Computed values

## gas-phase dissociative ionization e⁻ + Hf(NH2)3(NMe2) → Hf(NH2)2(NMe2)⁺ + NH2 + 2 e⁻
B2GP-PLYP-D3(BJ)//ωB97X-D3(BJ) results
remark: not checked against measurements
thermodynamic energy threshold E_thr at 0 K: 10.13 eV

## gas-phase ion-pair formation e⁻ + SnCl(NMe2) → Sn(NMe2)⁺ + Cl⁻ + e⁻
PBE0-D3(BJ)//ωB97X-D3(BJ) results
remark: not checked against measurements
thermodynamic energy threshold E_thr at 0 K: 6.94 eV

## gas-phase dissociative electron attachment e⁻ + ZnEt2(NCMe) → ZnEt(NCMe) + C2H5⁻, NCMe: acetonitrile
PBE0-D3(BJ)//ωB97X-D3(BJ) results
remark: not checked against measurements
thermodynamic energy threshold E_thr at 0 K: 3.03 eV

## the gas-phase dissociative electron attachment e⁻ + AlH2(nBu) → AlH(nBu)⁻ + H
ωB97M-V//ωB97X-D3(BJ) results
remark: not checked against measurements
thermodynamic energy threshold E_thr at 0 K: 2.67 eV

## dissociative electron attachment to gas-phase PtBr2 yielding Br⁻ and PtBr
B2GP-PLYP-D3(BJ)//ωB97X-D3(BJ) results
remark: not checked against measurements
thermodynamic energy threshold E_thr at 0 K: -0.18 eV

## F atom elimination from TiOF upon gas-phase electron capture to leave the TiO⁻ anion
B2GP-PLYP-D3(BJ)//ωB97X-D3(BJ) results
remark: not checked against measurements
thermodynamic energy threshold E_thr at 0 K: 4.70 eV

## the gas-phase dissociative electron attachment e⁻ + HfF2(OH)2 → HfF(OH)2⁻ + F
PBE0-D3(BJ)//ωB97X-D3(BJ) results
remark: not checked against measurements
thermodynamic energy threshold E_thr at 0 K: 6.13 eV

## the gas-phase dissociative ionization e⁻ + GaMe(NHtBu) → GaMe + NHtBu⁺ (rearranged) + 2 e⁻
B2GP-PLYP-D3(BJ)//ωB97X-D3(BJ) results
remark: not checked against measurements
thermodynamic energy threshold E_thr at 0 K: 6.87 eV

## the gas-phase ion-pair formation e⁻ + RuF2Cl2 → RuF2Cl⁺ + Cl⁻ + e⁻
ωB97M-V//ωB97X-D3(BJ) results
remark: not checked against measurements; a ground state's spin is unsure
thermodynamic energy threshold E_thr at 0 K: 8.94 eV

## Cl-atom loss on electron ionization of gaseous MoO2Cl(OH) (products: MoO2(OH)⁺ + Cl + 2 e⁻)
r²SCAN-D4//ωB97X-D3(BJ) results
remark: not checked against measurements
thermodynamic energy threshold E_thr at 0 K: 13.31 eV

## O-atom loss on electron ionization of gaseous CO(OH)2 (products: C(OH)2⁺ + O + 2 e⁻), parent molecule: carbonic acid
r²SCAN-D4//ωB97X-D3(BJ) results
thermodynamic energy threshold E_thr at 0 K: 15.58 eV

## Cl atom elimination from NbCl5 upon gas-phase electron capture to leave the NbCl4⁻ anion
CCSD(T)//ωB97X-D3(BJ) results
remark: not checked against measurements; a large triples correction
thermodynamic energy threshold E_thr at 0 K: 0.30 eV

## process SiF3Cl(g) + e⁻ → SiF2Cl(g) + F⁺(g) + 2e⁻
PBE0-D3(BJ)//ωB97X-D3(BJ) results
remark: not checked against measurements
thermodynamic energy threshold E_thr at 0 K: 24.05 eV

## gas-phase dissociative ionization e⁻ + PH2(NEtMe) → PH2 + NEtMe⁺ (rearranged) + 2 e⁻
PBE0-D3(BJ)//ωB97X-D3(BJ) results
remark: not checked against measurements
thermodynamic energy threshold E_thr at 0 K: 7.92 eV

## reaction PH2(SiH3)(g) + e⁻ → PH2⁻(g) + SiH3(g)
PBE0-D3(BJ)//ωB97X-D3(BJ) results
remark: not checked against measurements
thermodynamic energy threshold E_thr at 0 K: 1.81 eV

## the gas-phase dissociative electron attachment e⁻ + HfHCl2 → HfCl2 + H⁻
B2GP-PLYP-D3(BJ)//ωB97X-D3(BJ) results
remark: not checked against measurements; spin-contaminated
thermodynamic energy threshold E_thr at 0 K: 2.47 eV